{"compound": "trigonal BiIr2O6", "space_group": "P-31m, trigonal", "method": "DFT (PBEsol)", "remark": "not the ground state", "transverse sound velocity vt of the polycrystalline aggregate [km s⁻¹]": 2.358, "Debye temperature ΘD from the average sound velocity [K]": 337.2}
{"compound": "orthorhombic Ag3Au5Sn", "space_group": "Imm2, orthorhombic", "method": "PET-OMAD-S (machine-learned potential)", "transverse sound velocity vt of the polycrystalline aggregate [km s⁻¹]": 1.194, "Debye temperature ΘD from the average sound velocity [K]": 155.5}
{"compound": "orthorhombic AlO4V", "space_group": "Cmcm, orthorhombic", "method": "GAM", "transverse sound velocity vt of the polycrystalline aggregate [km s⁻¹]": 4.474, "Debye temperature ΘD from the average sound velocity [K]": 660.1}
{"compound": "Cu6Ru6NbIr3", "space_group": "P3m1", "method": "PET-OMat-S (machine-learned potential)", "transverse sound velocity vt of the polycrystalline aggregate [km s⁻¹]": 2.723, "Debye temperature ΘD from the average sound velocity [K]": 379.0}
{"compound": "monoclinic CoNi6RhRu8", "space_group": "Cm, monoclinic", "method": "PET-OMat-S (machine-learned potential)", "transverse sound velocity vt of the polycrystalline aggregate [km s⁻¹]": 3.147, "Debye temperature ΘD from the average sound velocity [K]": 449.7}
{"compound": "tetragonal Co5Pt4", "space_group": "I4/mmm, tetragonal", "method": "DFT (PBEsol)", "transverse sound velocity vt of the polycrystalline aggregate [km s⁻¹]": 2.685, "Debye temperature ΘD from the average sound velocity [K]": 383.1}
{"compound": "monoclinic ordered ZnGeSb1.5P0.5", "space_group": "C2, monoclinic", "method": "PET-OMat-S (machine-learned potential)", "transverse sound velocity vt of the polycrystalline aggregate [km s⁻¹]": 2.341, "Debye temperature ΘD from the average sound velocity [K]": 258.2}
{"compound": "orthorhombic AgAu9Cu2", "space_group": "Cmmm, orthorhombic", "method": "EAM (force field)", "transverse sound velocity vt of the polycrystalline aggregate [km s⁻¹]": 1.398, "Debye temperature ΘD from the average sound velocity [K]": 186.5}
{"compound": "triclinic ordered LiCdInTe2.5Se0.5", "space_group": "P1, triclinic", "method": "DFT (r2SCAN)", "transverse sound velocity vt of the polycrystalline aggregate [km s⁻¹]": 1.603, "Debye temperature ΘD from the average sound velocity [K]": 167.0}
{"compound": "Ca3Hg2As3P", "space_group": "Cm", "method": "PET-OMAD-S (machine-learned potential)", "transverse sound velocity vt of the polycrystalline aggregate [km s⁻¹]": 2.130, "Debye temperature ΘD from the average sound velocity [K]": 249.3}
{"compound": "orthorhombic Co10Mo2RhRuW2", "space_group": "Imm2, orthorhombic", "method": "PET-OMat-S (machine-learned potential)", "transverse sound velocity vt of the polycrystalline aggregate [km s⁻¹]": 3.300, "Debye temperature ΘD from the average sound velocity [K]": 477.7}
{"compound": "monoclinic AlO9ScY4", "space_group": "P2_1/c, monoclinic", "method": "MACE-MPA-0+D3(BJ) (machine-learned potential)", "transverse sound velocity vt of the polycrystalline aggregate [km s⁻¹]": 3.424, "Debye temperature ΘD from the average sound velocity [K]": 469.7}
{"compound": "tetragonal Co2IrTi3", "space_group": "P4/mmm, tetragonal", "method": "DFT (PBEsol)", "transverse sound velocity vt of the polycrystalline aggregate [km s⁻¹]": 2.532, "Debye temperature ΘD from the average sound velocity [K]": 358.0}
{"compound": "monoclinic Cd4S3SeTe2Zn2", "space_group": "Cm, monoclinic", "method": "MACE-MPA-0 (machine-learned potential)", "transverse sound velocity vt of the polycrystalline aggregate [km s⁻¹]": 1.675, "Debye temperature ΘD from the average sound velocity [K]": 184.1}
{"compound": "Pt3PdCo2Si6", "space_group": "Pmm2", "method": "DFT (PBEsol)", "transverse sound velocity vt of the polycrystalline aggregate [km s⁻¹]": 2.780, "Debye temperature ΘD from the average sound velocity [K]": 392.9}
{"compound": "monoclinic AlMoW4", "space_group": "C2/m, monoclinic", "method": "SevenNet-0 (machine-learned potential)", "transverse sound velocity vt of the polycrystalline aggregate [km s⁻¹]": 1.502, "Debye temperature ΘD from the average sound velocity [K]": 202.3}
{"compound": "monoclinic B4La2MnRh4", "space_group": "C2/m, monoclinic", "method": "MACE-MPA-0 (machine-learned potential)", "transverse sound velocity vt of the polycrystalline aggregate [km s⁻¹]": 2.837, "Debye temperature ΘD from the average sound velocity [K]": 388.6}
{"compound": "orthorhombic Al4As2NP", "space_group": "Pmm2, orthorhombic", "method": "PET-OMAD-S (machine-learned potential)", "transverse sound velocity vt of the polycrystalline aggregate [km s⁻¹]": 3.707, "Debye temperature ΘD from the average sound velocity [K]": 465.1}
{"compound": "rhombohedral ordered Mg0.25Cd0.75Te0.25Se0.75", "space_group": "R3m, rhombohedral", "method": "DFT (r2SCAN)", "transverse sound velocity vt of the polycrystalline aggregate [km s⁻¹]": 1.731, "Debye temperature ΘD from the average sound velocity [K]": 187.1}
{"compound": "Cu4CoSn2S7", "space_group": "C2", "method": "DFT (PBEsol)", "remark": "not the ground state", "transverse sound velocity vt of the polycrystalline aggregate [km s⁻¹]": 2.463, "Debye temperature ΘD from the average sound velocity [K]": 308.4}
{"compound": "monoclinic ordered Cu2Sn0.5Si0.5S3", "space_group": "Cm, monoclinic", "method": "DFT (PBEsol)", "transverse sound velocity vt of the polycrystalline aggregate [km s⁻¹]": 2.628, "Debye temperature ΘD from the average sound velocity [K]": 333.1}
{"compound": "triclinic Cd3HgS4Se2Zn2", "space_group": "P1, triclinic", "method": "PET-OMat-S (machine-learned potential)", "transverse sound velocity vt of the polycrystalline aggregate [km s⁻¹]": 1.966, "Debye temperature ΘD from the average sound velocity [K]": 223.5}
{"compound": "monoclinic MgSSe3Te2Zn5", "space_group": "Pm, monoclinic", "method": "SevenNet-l3i5+D3(BJ) (machine-learned potential)", "transverse sound velocity vt of the polycrystalline aggregate [km s⁻¹]": 1.847, "Debye temperature ΘD from the average sound velocity [K]": 213.4}
{"compound": "orthorhombic InPbSn2Ti8", "space_group": "Imm2, orthorhombic", "method": "PET-OMAD-S (machine-learned potential)", "transverse sound velocity vt of the polycrystalline aggregate [km s⁻¹]": 2.583, "Debye temperature ΘD from the average sound velocity [K]": 328.1}
{"compound": "triclinic C5Mo4Ta2", "space_group": "P1, triclinic", "method": "PET-MAD-S 1.6 (machine-learned potential)", "transverse sound velocity vt of the polycrystalline aggregate [km s⁻¹]": 3.275, "Debye temperature ΘD from the average sound velocity [K]": 479.3}
{"compound": "BaSrCa2Sb2O", "space_group": "Imm2", "method": "MACE-MPA-0 (machine-learned potential)", "transverse sound velocity vt of the polycrystalline aggregate [km s⁻¹]": 2.254, "Debye temperature ΘD from the average sound velocity [K]": 239.7}
{"compound": "hexagonal Co3MoNb3", "space_group": "P6mm, hexagonal", "method": "PET-OMat-S (machine-learned potential)", "transverse sound velocity vt of the polycrystalline aggregate [km s⁻¹]": 3.295, "Debye temperature ΘD from the average sound velocity [K]": 449.5}
{"compound": "monoclinic ordered YTa0.5Nb0.5N2O", "space_group": "Pm, monoclinic", "method": "MACE-MPA-0 (machine-learned potential)", "transverse sound velocity vt of the polycrystalline aggregate [km s⁻¹]": 2.634, "Debye temperature ΘD from the average sound velocity [K]": 370.1}
{"compound": "Hg4Se3S", "space_group": "Cm", "method": "DFT (PBEsol)", "transverse sound velocity vt of the polycrystalline aggregate [km s⁻¹]": 1.335, "Debye temperature ΘD from the average sound velocity [K]": 147.8}
{"compound": "triclinic ordered In0.5Ga0.5As0.5P0.5", "space_group": "P1, triclinic", "method": "DFT (PBEsol)", "transverse sound velocity vt of the polycrystalline aggregate [km s⁻¹]": 2.335, "Debye temperature ΘD from the average sound velocity [K]": 265.5}
{"compound": "orthorhombic AlCu3In2Y3", "space_group": "Amm2, orthorhombic", "method": "PET-OMat-S (machine-learned potential)", "transverse sound velocity vt of the polycrystalline aggregate [km s⁻¹]": 2.579, "Debye temperature ΘD from the average sound velocity [K]": 311.8}
{"compound": "Sn3Ge2", "space_group": "Imma", "method": "PET-OMAD-S (machine-learned potential)", "transverse sound velocity vt of the polycrystalline aggregate [km s⁻¹]": 1.927, "Debye temperature ΘD from the average sound velocity [K]": 206.9}